Ge₂BiGa₃S₈ (C222); DFT-PBE; N(E) within ~0.4 eV of EF: 0.193 states/eV per atom
BiNbC₂ (R3m), constrained to the BiVC₂ lattice; PBE+D3(BJ); avg. NN distance rNN: 2.084 Å; ⟨dNN⟩ (Nb site, 4-fold coordination): 2.023 Å
Zr₂N₂S (P6₃/mmc), +2.25% shear deformation between [1-100] and [11-20]; DFT (LDA); static k value: 22
BaSrAl₈ (Cmmm), under uniaxial strain of +1.6% in the [100] direction; DFT-PBE; atomic volume: 23 A^3/atom
Cd₂MgZnSe₄ (P222₁); MACE-MPA-0 (machine-learned potential); E_f: -0.8 eV/atom
TiSSe (P-3m1); r²SCAN+rVV10 (remark: doubtful: it includes the strain energy of another functional's geometry); E_f: -1.3 eV/atom
TiMoS₂Te₂ (P-6m2), biaxially strained by +1.5% in the (0001) plane; DFT (LDA); N(E) within ~0.2 eV of EF: 0.629 states/eV per atom; maximum local spin moment: 0.000 μB; spin polarization near the Fermi level: 18.68 %
Li₂MnFeO₄ (P2), +1.5% uniaxial deformation along [010], cell otherwise fixed; optB88-vdW; total magnetic moment per atom: 0.0 μB/atom
Ti₆BC₃ (Amm2), constrained to the Mo₆BC₃ lattice; DFT (LDA); N(E) within ~0.2 eV of EF: 0.696 states/eV per atom
L12 MnZn₃, ferromagnetically ordered; DFT-PBEsol; total magnetic moment per atom: 0.6 μB/atom
WMoTe4 (P-6m2), +1% biaxial strain in the (0001) plane; LDA+SOC; hole eff. mass (directional harmonic avg.): 0.376 m_0
Cd₆SSe₂Te₃ (C2); DFT-PBE; ρ: 6.505 g/cm³; avg. NN distance rNN: 2.761 Å; lattice parameter along the a axis: 7.201 Å; b-axis length: 12.95 Å; c: 7.267 Å; conventional-cell β: 110.0 deg